Simulation summary

## GeAsSe (Pnna), sheet, 3 layers
PBE+D3(BJ) results
cleaving energy: 0.38 J/m²

## HfZrSe4 (C2/m), sheet, 2 layers
PET-MAD-S 1.6+D3(BJ) (machine-learned potential) results
cleaving energy: 0.34 J/m²

## hexagonal titanium disulfide (TiS2) (No. 194), 2D sheet, 2-layer stack
PBE+D3(BJ) results
cleaving energy: 0.50 J/m²

## monoclinic tungsten sulfoselenide (WSeS) (No. 12), 2D sheet, 4-layer stack
r²SCAN+D3(BJ) results
cleaving energy: 0.47 J/m²

## CdI2-type hafnium diselenide, 2D sheet, 3-layer stack
PET-OMat-S+D3(BJ) (machine-learned potential) results
cleaving energy: 0.45 J/m²

## Pt4SSe7 (Pm), sheet, 2 layers
PBE+D3(BJ) results
cleaving energy: 0.69 J/m²

## hexagonal MoSeTe (No. 186), 2D sheet, 1L nanosheet
PET-OMat-S+D3(BJ) (machine-learned potential) results
cleaving energy: 0.60 J/m²

## rhombohedral Bi2Te2Se (No. 160), 2D sheet, 2-layer stack
PET-MAD-S 1.6+D3(BJ) (machine-learned potential) results
cleaving energy: 0.36 J/m²